{"compound": "dizirconium oxide phosphate", "space_group": "C2/m", "system": "temperature: 1200", "method": "PET-MAD, by classical dynamics at 300 K", "coefficient of linear thermal expansion (CLTE) at 300 K from MD simulations using a universal machine-learning potential [×10⁻⁶ K⁻¹]": 2.1}
{"compound": "CrCs2O3", "space_group": "Cmcm", "method": "r2SCAN+U", "V/N [A^3/atom]": 22.4}
{"compound": "InBa2O3Br", "space_group": "P4/nmm", "method": "r2SCAN+rVV10", "mass per unit volume [g/cc]": 6.18, "decomposition energy ΔEd (compound minus competing phases) [meV per atom]": -29, "E_coh [eV/atom]": 5.00}
{"compound": "IrLiB", "space_group": "P6_3/mmc", "system": "ISPIN = 1", "method": "r2SCAN", "ΔEf [eV/atom]": -0.25}
{"compound": "Mn(NH2)2", "space_group": "Ibam", "method": "r2SCAN+rVV10", "mass per unit volume [g/cc]": 2.29, "decomposition energy ΔEd (compound minus competing phases) [meV per atom]": 48, "E_coh [eV/atom]": 3.58}
{"compound": "Ba4CaS5", "space_group": "R-3m", "method": "G0W0@r2SCAN, before the exciton", "calculated QP gap Eg (G₀W₀, no e–h interaction) [eV]": 3.78}
{"compound": "LuAuTe2", "space_group": "P-3m1", "method": "HSE06", "calculated smallest valence-to-conduction band separation at the same k-point [eV]": 1.36}
{"compound": "lithium aluminum disulfide", "space_group": "Pmc2_1", "method": "HSE06", "ΔEf [eV/atom]": -1.42}
{"compound": "Cr4CoMgO8", "space_group": "F-43m", "method": "r2SCAN+U", "maximum local moment m_max [μ_B]": 2.48, "magnetisation μ0M [T]": 0.24, "magnetic energy difference ΔE = E_other − EFM (lowest-energy other order) [meV per magnetic atom]": -36}
{"compound": "CuMgP", "space_group": "Pnma", "method": "r2SCAN", "ΔEf [eV/atom]": -0.51}
{"compound": "ReLaRa2O6", "space_group": "Fm-3m", "method": "HSE06", "calculated smallest valence-to-conduction band separation at the same k-point [eV]": 1.20, "mass per unit volume [g/cc]": 8.92, "decomposition energy ΔEd (compound minus competing phases) [meV per atom]": -11}
{"compound": "LaSeS", "space_group": "P2_1/c", "method": "r2SCAN", "magnetic moment [μ_B/atom]": 0.00}
{"compound": "AuBiS2", "space_group": "C2/c", "method": "r2SCAN+rVV10", "magnetic moment [μ_B/atom]": 0.00}
{"compound": "PdMnBa3O5", "space_group": "C2/c", "method": "HSE06", "ΔEf [eV/atom]": -2.11}
{"compound": "Ga3CuBaN4", "space_group": "Cm", "method": "r2SCAN", "ΔEf [eV/atom]": -0.39}
{"compound": "ZnPt2Ca2", "space_group": "Fdd2", "method": "r2SCAN", "calculated band-gap energy [eV]": 0.00}
{"compound": "FeTlO2", "space_group": "Ima2", "method": "r2SCAN+U+rVV10", "mass per unit volume [g/cc]": 7.64, "decomposition energy ΔEd (compound minus competing phases) [meV per atom]": 0}
{"compound": "Mo2TiN2", "space_group": "R-3m", "method": "r2SCAN", "magnetic moment [μ_B/atom]": 0.00}
{"compound": "PtP4F12", "space_group": "I-43m", "method": "r2SCAN+D4", "ΔEf [eV/atom]": -2.48}
{"compound": "ZrLaSbO6", "space_group": "P6_322", "method": "r2SCAN", "ΔEf [eV/atom]": -2.91}
{"compound": "SmOCl", "space_group": "P4/nmm", "method": "r2SCAN+rVV10", "mass per unit volume [g/cc]": 6.35, "decomposition energy ΔEd (compound minus competing phases) [meV per atom]": -191}
{"compound": "Li2BeCl4", "space_group": "I-42m", "method": "r2SCANh", "calculated smallest valence-to-conduction band separation at the same k-point [eV]": 7.75, "mass per unit volume [g/cc]": 1.80, "decomposition energy ΔEd (compound minus competing phases) [meV per atom]": 6}
{"compound": "Be4Au3Cu3Ir2", "space_group": "P4/mmm", "method": "r2SCAN", "V/N [A^3/atom]": 12.3}
{"compound": "Bi3GdO6", "space_group": "P2/c", "method": "r2SCAN", "V/N [A^3/atom]": 17.6}